compound; case; method; remark; log10(equilibrium coverage) of the molecularly adsorbed species at 250 °C, as a fraction of sites and with reactions neglected
amorphous SiO2 with 4.1 OH per nm²; "HfI4 adsorbed on a full inhibitor layer of acetic acid (bound by AcOH + OH* → C2H3O2* + H2O; 3.4 per nm²), less one molecule per cell,, 1.45 nm² cell, gas at 10 Pa"; transition-state theory on HSE06-D3(BJ)//r2SCAN+rVV10; "not checked against measurements; one patch of a glass that a learned potential made; the slab has a lower form; with estimated vibrations"; 0.0
clean ruthenium (0001) surface; "bis(ethylcyclopentadienyl)ruthenium adsorbed on a full inhibitor layer of pentanenitrile (bound by BuCN → C5H8N* + ½ H2; 2.5 per nm²), 1.57 nm² surface unit cell, gas-phase pressure of 10 Pa"; transition-state theory on rev-vdW-DF2//r2SCAN+rVV10; "not checked against measurements; with estimated vibrations"; -7.8
a-Si3N4 with 4.3 NH2/nm² and 4.3 NH/nm²; "tetrakis(dimethylamido)titanium adsorbed on a full inhibitor layer of acetylacetone (enol) (bound by Hacac + NH2* → C5H7O2* + NH3; 3.4 per nm²), less one molecule per cell,, 1.16 nm² surface unit cell, gas-phase pressure of 10 Pa"; transition-state theory on optB88-vdW//r2SCAN+rVV10; "not checked against measurements; one patch of a glass that a learned potential made; the slab has a lower form; with estimated vibrations"; -9.4